DFT results

* TiSi (#62), B bound to the Ti vacancy, B next to 3 Si and 6 Ti, host Si displaced off the lattice sites: PBEsol on rescaled r²SCAN geometries (remark: not checked against measurements) binding energy of interstitial B to the vacancy (positive if they attract, without zero-point energy) 1.38 eV, binding energy of interstitial B to the vacancy (positive if they attract, with zero-point energy from r2SCAN) 1.40 eV
* Ni$_3$Al (#221), B bound to the Ni vacancy, B next to 5 Ni: RPBE on rescaled r²SCAN geometries (remark: not checked against measurements; run without spin, though r2SCAN would give the crystal moments) binding energy of interstitial B to the vacancy (positive if they attract, without zero-point energy) 0.26 eV, binding energy of interstitial B to the vacancy (positive if they attract, with zero-point energy from r2SCAN) 0.28 eV
* RhSi (#62), B bound to the Rh vacancy, B next to 3 Si and 2 Rh: DFT (r2SCAN) (remark: not checked against measurements) binding energy of interstitial B to the vacancy (positive if they attract, without zero-point energy) 0.58 eV, binding energy of interstitial B to the vacancy (positive if they attract, with zero-point energy) 0.57 eV
* TaN (#187), B bound to the N vacancy, B next to 6 Ta: PBEsol on rescaled r²SCAN geometries (remark: not checked against measurements) binding energy of interstitial B to the vacancy (positive if they attract, without zero-point energy) 7.05 eV, binding energy of interstitial B to the vacancy (positive if they attract, with zero-point energy from r2SCAN) 7.04 eV